Simulation summary

r2SCAN gives the (100) facet of CoP₂ [P2₁/c, no. 14] (10.1-Å-thick slab) a surface energy of 1.3 J/m².
rev-vdW-DF2 predicts that a 2D form of Ge₂SSe [P2₁/m, no. 11] (1-layer slab) has a mean nearest-neighbor separation of 2.468 Å, a thickness d from the bottommost to the topmost atom of 2.504 Å, a lattice parameter a of 3.831 Å and a lattice parameter b of 4.285 Å.
PW91 gives the (100) facet of theta-Al₂O₃ (5.8-Å-thick slab) a surface energy of 0.8 J/m². Experimentally, Al2O3 (phase not stated) has a mean surface energy of 0.905 J/m² (face).
WC gives BaSr2HfTi2O9 [P-3m1] (remark: doubtful: it includes the strain energy of another functional's geometry) a heat of formation of -3.3 eV per atom.
LDA gives GeSi₅N₈ [R3̄m, no. 166] a calculated largest gap near E_F of 2.352 eV and a calculated E_LUMO − E_HOMO of 2.352 eV.
LDA gives a film, in (101̄0) orientation, of CrTe (ca. 10 Å thick, outermost tellurium exchanged for selenium) a DOS within ~0.2 eV of E_F of 0.635 states/eV per atom, a near-E_F spin polarization of 31.33 % and a largest atomic spin magnetic moment of 4.039 Bohr magnetons.
PBE+U gives the (001) facet of rutile CoF₂ (4.8-Å-thick slab) a net spin moment of 1.0 Bohr magnetons per atom.
PBE predicts that GaHg [P2₁3, no. 198] has a heat of formation of 0.1 eV per atom.
PBEsol+D3(BJ) gives the (001) facet of valentinite (Sb₂O₃) (8.1-Å-thick slab) (remark: doubtful: it includes the strain energy of another functional's geometry) a surface energy of 1.2 J/m².
r2SCAN+rVV10 predicts that the neutral V_{C} defect (site 2 of 2) in 4H-SiC [P6₃mc, no. 186] (72-atom supercell, Si-rich conditions) (remark: doubtful: it includes the strain energy of another functional's geometry) has a defect formation energy of 4.5 eV.
PBE predicts that SnSiO₄ [C222₁, no. 20] has a hole effective mass (harmonic mean over directions) of 4.204 m0, a G_VRH of 17.37 GPa, a polycrystalline Young's modulus (Hill) of 36.13 GPa, a highest phonon frequency at q = 0 for the cell used in the calculation of 1022 cm-1, a ν_H of 0.040 and a longitudinal sound speed in the polycrystalline material of 3.298 km/s.
LDA gives the neutral V_{Te} defect in CdTe [I4̄m2, no. 119] (Te-rich chemical potentials, 32 atoms per supercell, biaxial ε_∥ = +0.75% in (001)) a defect formation energy of 2.7 eV.